First-principles data

| Compound | Space group | Case | Method | Remark | Result |
|---|---|---|---|---|---|
| sapphire (Al2O3) | - | Ru_i center, charge -2, atom: Ru with 4 O at 2.03 to 2.62 Å and 5 Al at 2.18 to 2.62 Å, part of the defect | r²SCAN ΔSCF | such values missed their lab check, which had only other elements | Ru 3d core-level binding energy shift relative to substitutional Ru on the Al site in charge state -1 -3.62 eV; initial-state component of the Ru 3d XPS chemical shift, referenced to ruthenium substituting for aluminum in the -1 charge state -2.77 eV; Ru 3d XPS shift due to final-state effects (referenced to ruthenium substituting for aluminum in the -1 charge state) -0.85 eV |
| SiO2 (amorphous, 4.1 surface OH per nm²) | - | N atom (in C4H12N2Zr; bonded to 2 C and Zr; one of 2 alike) of the adsorbed product of the step O-H* + O-Zr(NMe2)3* → (O)2Zr(NMe2)2* + HNMe2 (earlier: Zr(NMe2)4 binds at O-H and loses NMe2 as HNMe2), adsorbate coverage of 0.69 per nm² | HSE06 ΔSCF on r²SCAN+rVV10 geometries | its lab check passed, but had no case like this; one small patch, and a learned potential made the glass; the surface is metastable, as it has a lower form; the product may have lower forms | nitrogen 1s ionisation energy referred to the adsorbate-free surface's vacuum level after calibration against a single measured line 403.50 eV |
| Si–N bond cleavage in Si(NH2)3-NH2 (a silicon nitride cluster model) by OH⁻ with N(CH3)4⁺ in aqueous solution | - | 3 extra explicit H2O, [preassociated etchant] = 1 M, associative mechanism | LC-ωPBE-D3(BJ)/SMD//B3LYP-D4 | this method missed its lab check; the change with temperature is unreliable; ωB97M-V's Si-N barriers are far below those from measured etch rates | log₁₀(k_TST/s⁻¹) per bond (80 °C, [preassociated etchant] = 1 M) 0.8 |
| cyclo[C(CC)CCH(O)CHCHCH]_ad + O_ad → cyclo[C(CC)CCH(O)CCHCH]_ad + OH_ad on the (111) surface of Mo | - | - | optB88-vdW//rev-vdW-DF2 | not checked against measurements | surface reaction energy ΔE, each adsorbate in its own cell 1.07 eV |
| ZnGaInO4 | P2/m | N_O center, Ga and Zn ordered in rows, charge +1, spin 1, on the O site with 2 Ga and 2 Zn at a mean 1.99 Å, about Cs symmetry, nucleus: O with 1 Zn at 1.97 Å and 3 In at 2.17 to 2.18 Å, 2.84 Å from the atom with the most spin, mean of 2 alike | DD-PBE0 on HSE06 geometries | this charge is never the stable one | ¹⁷O hyperfine coupling (A_xx + A_yy + A_zz)/3 -9.31 MHz; oxygen-17 anisotropic hyperfine constant b, defined by A∥ = a + 2b -6.63 MHz; C_Q(¹⁷O) -1.17 MHz; site spin magnetisation (Voronoi-cell integration) 0.076 electrons |
| S(O)2(OH)(OOH) + Si(OH)2(SiH3)2 → H2SO4 + Si(OH)2(SiH3)(OSiH3) (in water) | - | un-ionized molecules at 1 M in pure water, without explicit solvation | ωB97M-V/C-PCM//B3LYP-D4 | checked against only a few measurements | Gibbs free energy change for the reaction at 25 °C -569.9 kJ mol⁻¹ |
| OH/H-terminated Si(100)-(2×1) (one of each per dimer, all OH on the same side of the dimer row) | - | C atom (in C6H10; bonded to 2 C, and to Si of the surface; one of 2 alike) of reacted 3-hexyne (inserted into a surface Si-Si bond), adsorbate coverage of 0.85 per nm² | r²SCAN ΔSCF on r²SCAN+rVV10 geometries | other products may be lower | carbon 1s ionisation energy referred to the adsorbate-free surface's vacuum level after calibration against a single measured line 288.17 eV |
| gaseous AlH(OtBu) | - | name: (tert-butoxo)hydridoaluminium | ωB97M-V//ωB97X-D3(BJ) | - | Al(3p) character of the attached electron's orbital at the anion's equilibrium geometry 45 %; Al(3s) character of the attached electron's orbital at the anion's equilibrium geometry 34 %; H(1s) character of the attached electron's orbital at the anion's equilibrium geometry 15 %; RMS orbital radius of the additional electron in the relaxed negative ion 2.0 Å |